Ag3VS3Se (R3m) by HSE06 hybrid DFT (remark: doubtful) → effective mass of electrons 4.90 m_e
Hg3MgSe2Te2 (Pmm2), gallium-on-mercury substitution (GaHg) (next to 2 Se and 2 Te), 1 in 12 by BEEF-vdW → calculated electronic gap between occupied and empty levels 0.000 eV
Zn3SSe2 (P3m1), neutral hydrogen in an interstitial position (H(i)), 36-atom cell, from the pure elements by BLYP (remark: doubtful: it includes the strain energy of another functional's geometry) → E_form 2.59 eV
francium gallium phosphide FrGaP (Immm), (100) facet, 5.8 Å film by r²SCAN+SOC (remark: doubtful: it includes the strain energy of another functional's geometry) → E_surf 0.64 J m-2
strontium palladium manganese germanide SrPdMnGe2 (I-4m2), neutral manganese on the palladium site (MnPd), 25-atom cell, from the pure elements by DFT-LDA (remark: doubtful: it includes the strain energy of another functional's geometry) → E_form 2.04 eV
ZnMgSiO4 (P2/m) by SevenNet-0+D3(BJ) (machine-learned potential) → θ_D^el 641.8 K
ytterbium(II) bromide (Pbcn), lanthanum-on-ytterbium substitution (LaYb), 1 in 8 by HSE06 hybrid DFT (remark: doubtful: a missing or small moment may come from starting with too little spin, or none; 4f levels left out) → calculated widest DOS gap near the Fermi level E_F 5.263 eV, calculated electronic gap between occupied and empty levels 0.000 eV
CoPtNi3Al3 (P4mm) by r2SCAN meta-GGA → N(E) within ~0.4 eV of E_F 0.658 states/eV per atom
titanium nickel tin sulfide TiNiSnS3 (P2_1/m) by rVV10 → ΔE_f -0.90 eV atom⁻¹
Rh-Pt-Al compound Rh5PtAl6 (Cmmm), neutral aluminum vacancy (VAl) (next to 6 Al, 1 Pt and 7 Rh), 36-atom cell, from the pure elements by r2SCAN meta-GGA → E_form 2.33 eV
scandium hafnium niobium oxide ScHf2NbO8 (I-4) by HSE06 hybrid DFT → calculated widest DOS gap near the Fermi level E_F 4.782 eV, calculated electronic gap between occupied and empty levels 4.782 eV
AuSn3Sb2 (I4/mmm), Ge substituting for Sn (next to 4 Au and 2 Sb), 1 in 15 by rev-vdW-DF2 (remark: doubtful: it includes the strain energy of another functional's geometry) → substitution energy 0.61 eV